{"formula": "Zr3Co2Si4", "sg": "C2/m, no. 12", "case": "Sc atom occupying a Zr lattice site (13-fold site), substitution level 1/9", "xc": "optB88-vdW", "remark": "doubtful: it includes the strain energy of another functional's geometry", "substitution energy [eV]": -0.10}
{"formula": "ordered Cd0.375Zn0.625Se0.5Te0.5", "sg": "R3m, no. 160", "case": "As atom occupying a Se lattice site (site 4 of 4), substitution level 1/12", "xc": "r2SCAN+D3(BJ)", "remark": "doubtful: it includes the strain energy of another functional's geometry", "substitution energy [eV]": 1.79}
{"formula": "Hf3Rh2In3", "sg": "P31m", "case": "Ga substituting for In, 1 in 18", "xc": "HSE06 hybrid DFT", "substitution energy [eV]": -0.18}
{"formula": "SnInBaH", "sg": "P3m1, no. 156", "case": "Pb atom occupying an In lattice site, substitution level 1/9", "xc": "PET-OMat-S (machine-learned potential)", "substitution energy [eV]": 0.80}
{"formula": "ordered Hf0.5Ti0.5Ge0.25Si1.75", "sg": "C2, no. 5", "case": "Zn atom occupying a Ge lattice site, substitution level 1/4", "xc": "HSE06 hybrid DFT", "substitution energy [eV]": 0.94}
{"formula": "CuYBC", "sg": "P4/nmm, no. 129", "case": "Ni atom occupying a Cu lattice site, substitution level 1/8", "xc": "DFT-LDA", "remark": "doubtful: it includes the strain energy of another functional's geometry", "substitution energy [eV]": -0.53}
{"formula": "Mg4La2RhAg", "sg": "Amm2", "case": "K substituting for La (13-fold site), 1 in 8", "xc": "r2SCAN+SOC", "remark": "doubtful: it includes the strain energy of another functional's geometry", "substitution energy [eV]": 1.48}
{"formula": "TaB2", "sg": "P-3m1, no. 164", "case": "Re atom occupying a Ta lattice site, substitution level 1/18", "xc": "r2SCAN+SOC", "substitution energy [eV]": 2.91}